Simulation summary

compound & case & theory & remark & Zn 2p XPS binding energy shift vs. the mean over Zn atoms in the defect-free film [eV] \\
\hline
glassy InGaZnO4 & Zn atom (neighbours O at 1.91, 1.93, 2.09, 2.14 and 2.35 Å; nearest metal In at 2.96 Å; 2.59 Å from the defect) at interstitial H (charge +1; as a hydroxyl; nearest metals Zn at 2.4 Å, Zn at 2.5 Å, Zn at 2.6 Å, In at 2.7 Å and Zn at 2.9 Å) & r2SCAN ΔSCF & not checked against measurements; a learned potential made the glass; includes a lasting rearrangement of the glass; without the cell's charged background, about 0.2 eV higher per unit of positive charge & -0.36 \\